DFT results

Within SOGGA11-X, a neutral In vacancy (site 2 of 2) in KYIn2Cl6 [R3] (30-atom cell) (remark: doubtful) is found to have a theoretical largest eigenvalue gap in the neighborhood of the Fermi level of 2.780 eV.

tetragonal KSb$_4$F$_{13}$ [I$\bar{4}$, #82] was studied in DFT-HSE06, where its theoretical largest eigenvalue gap in the neighborhood of the Fermi level equals 6.139 eV and its theoretical E$_{LUMO}$ − E$_{HOMO}$ equals 6.139 eV.

A neutral Ni-on-Ru antisite in WRuNi2 [P4/mmm] (32-atom cell) was studied in DFT-r2SCAN, where its density of states N(E) averaged over approximately E$_F$ ± 0.4 eV equals 0.788 states/eV per atom.

Within DFT-PBEsol, orthorhombic magnesium mercury sulfide MgHg$_2$S$_3$ [Cmc2$_1$, #36] (remark: doubtful) is found to have a mean high-frequency relative permittivity of 7.501 and a polarization-averaged long-wavelength refractive index of 2.739.

Within PET-MAD-S 1.6 (machine-learned potential), the (001) surface of MoAl [Fd-3m] (7.7 Å film) is found to have a surface energy σ of 2.55 J/m^2.

Within WC, a (001) slab of orthorhombic intermetallic BaAuGa$_2$ [Cmcm, #63] (film thickness 7.2 Å) is found to have a WF of 2.49 eV.

A (11$\bar{2}$0) slab of trigonal CrWCN [P3m1, #156] (film thickness 5.6 Å) was studied in optB86b-vdW, where its WF equals 4.86 eV.

Within DFT-PBEsol, a neutral scandium-site vacancy (V$_{\mathrm{Sc}}$) in tetragonal scandium iron silicide ScFeSi [P4/nmm, #129] (24 atoms per supercell, pure elements as reference) is found to have a defect formation energy of 3.64 eV.

A mercury-on-gallium substitution (Hg$_{\mathrm{Ga}}$) in tetragonal intermetallic Co$_3$GaAl$_2$ [P4/mmm, #123] (1-in-4 replacement) was studied in r²SCAN+rVV10 (remark: doubtful: it includes the strain energy of another functional's geometry), where its substitutional energy equals 2.41 eV.

Neutral hydrogen in an interstitial position (H$_{\mathrm{i}}$) in monoclinic manganese gold oxide MnAuO$_3$ [P2$_1$/m, #11] (periodic cell with 30 atoms) was studied in rMS-RPBEl (remark: not the ground state), where its total magnetization of the cell equals 24.99 μ_B and its maximum local spin moment equals 3.977 μ_B.

Within r²SCAN+SOC, the (100) surface of CaIrB [C2/m] (10.4 Å film) is found to have a WF of 4.13 eV.

Within DFT-PBEsol, neutral interstitial carbon (C$_{\mathrm{i}}$) in monoclinic Zr$_4$SiC$_2$ [P2$_1$/m, #11] (periodic cell with 28 atoms) is found to have a density of states N(E) averaged over approximately E$_F$ ± 0.4 eV of 0.445 states/eV per atom.

Within HISS, Ge14Sb2Se19 [P1] (middle pair) is found to have a density of states N(E) averaged over approximately E$_F$ ± 0.4 eV of 0.303 states/eV per atom.

Within DFT-HSE06, a copper-on-platinum substitution (Cu$_{\mathrm{Pt}}$) in tetragonal intermetallic Zr$_4$PtAg [P4/mmm, #123] (1-in-4 replacement) is found to have a substitutional energy of 2.04 eV.

Y substituting for Ti in TiCoSi [P31m] (1 in 9) was studied in SCAN+rVV10 (remark: doubtful: it includes the strain energy of another functional's geometry), where its substitutional energy equals 1.48 eV.

monoclinic intermetallic Ta$_8$Al [C2/m, #12] was studied in DFT-PBEsol, where its density of states N(E) averaged over approximately E$_F$ ± 0.4 eV equals 0.977 states/eV per atom.